Calculated properties

| Crystal | Symmetry | Case | Functional | Remark | Result |
|---|---|---|---|---|---|
| Mg3SeTe2 | Imm2 | - | GGA-PBE | - | theoretical band gap 2.2 eV |
| V6CN2 | P312, No. 149 | - | LDA | - | theoretical band gap 0.0 eV |
| In2Ag3Bi2 | C2/m | - | GGA-PBE | - | density of states within about 0.2 eV of the Fermi level 0.395 states/eV per atom |
| CuAu-ordered GaAlN2 | P-4m2, No. 115 | - | r²SCAN | - | volume 11 Å³/atom |
| Ge2STe | Cm, No. 8 | +2% biaxial strain in the (001) plane, other dimensions held | GGA-PBE | - | hole mass (harmonic mean over directions) 0.321 m_e; energy relative to the unstrained cell 4.581 meV/atom; mean in-plane stress, positive in tension 1.383 GPa |
| Pb6SSe2Te3 | C2/m, No. 12 | +1.2% biaxial strain in the (001) plane | GGA-PBEsol | - | mean electron effective mass 0.12 m_e |
| ScIn3N4 | Cm, No. 8 | +2.4% biaxial strain in the (001) plane, other dimensions held | GGA-PBE | doubtful | hole mass (harmonic mean over directions) 0.325 m_e |
| CoAuInBi | Pmn2_1, No. 31 | +4.5% shear strain between [001] and [010] | GGA-PBEsol | - | density of states within about 0.2 eV of the Fermi level 0.611 states/eV per atom; energy relative to the unstrained cell 4.020 meV/atom; shear stress 1.459 GPa |